Sn$_{6}$Sb$_{2}$TeSe$_{3}$ (space group P$\bar{1}$, no. 2), neutral antimony self-interstitial, 36-atom cell, μ$_{i}$ = μ$_{i}$(pure element) by LDA (remark: doubtful: it includes the strain energy of another functional's geometry) -> formation energy E$_{f}$ 0.3 eV
Zr$_{2}$AuAg (space group P4mm, no. 99), neutral carbon interstitial, 32-atom cell, μ$_{i}$ = μ$_{i}$(pure element) by PET-MAD-S 1.6 (machine-learned potential) -> formation energy E$_{f}$ 0.2 eV
YScGa (space group P4/nmm, no. 129), neutral gallium-on-yttrium antisite, 24-atom cell, μ$_{i}$ = μ$_{i}$(pure element) by r2SCAN -> formation energy E$_{f}$ 1.3 eV
Na$_{2}$SVO$_{4}$F$_{3}$ (space group P$\bar{1}$, no. 2), neutral vacant sodium site (next to 2 F and 5 O), 44-atom cell, μ$_{i}$ = μ$_{i}$(pure element) by r2SCAN+rVV10 (remark: doubtful: it includes the strain energy of another functional's geometry) -> formation energy E$_{f}$ 3.8 eV
In$_{4}$Ga$_{3}$Te$_{6}$Se (space group P$\bar{1}$, no. 2), neutral tellurium-on-gallium antisite (site 1 of 2), 28-atom cell, μ$_{i}$ = μ$_{i}$(pure element) by LDA (remark: doubtful: it includes the strain energy of another functional's geometry) -> formation energy E$_{f}$ 0.5 eV
GaAlAsSb (space group P3m1, no. 156), neutral vacant aluminum site (next to 3 As and 1 Sb), 36-atom cell, μ$_{i}$ = μ$_{i}$(pure element) by r2SCAN -> formation energy E$_{f}$ 3.8 eV
ScHfMo$_{4}$ (space group F$\bar{4}$3m, no. 216), neutral molybdenum-on-hafnium antisite, 24-atom cell, μ$_{i}$ = μ$_{i}$(pure element) by HSE06 (remark: doubtful: it includes the strain energy of another functional's geometry) -> formation energy E$_{f}$ 1.1 eV
MoPt$_{9}$Cu$_{2}$ (space group P4/mmm, no. 123), neutral platinum-on-copper antisite, 48-atom cell, μ$_{i}$ = μ$_{i}$(pure element) by r2SCAN -> formation energy E$_{f}$ 0.6 eV
YSc7N8 (space group Fm-3m), neutral Sc vacancy (site 2 of 2), 32-atom cell, from the pure elements by vdW-DF3-opt2 -> formation energy E$_{f}$ 10.0 eV
aluminate sodalite Cd$_{4}$Al$_{6}$O$_{12}$S, neutral cadmium-on-aluminum antisite, 46-atom cell, μ$_{i}$ = μ$_{i}$(pure element) by LDA (remark: doubtful: it includes the strain energy of another functional's geometry) -> formation energy E$_{f}$ 8.2 eV
YbCu$_{4}$Al$_{8}$ (space group Immm, no. 71), neutral copper-on-aluminum antisite (10-fold site), 26-atom cell, μ$_{i}$ = μ$_{i}$(pure element) by MACE-MPA-0 (machine-learned potential) -> formation energy E$_{f}$ -0.3 eV
CsPb$_{2}$Cl$_{5}$ (space group Immm, no. 71), neutral vacant chlorine site (4-fold site), 32-atom cell, μ$_{i}$ = μ$_{i}$(pure element) by PBEsol -> formation energy E$_{f}$ 3.3 eV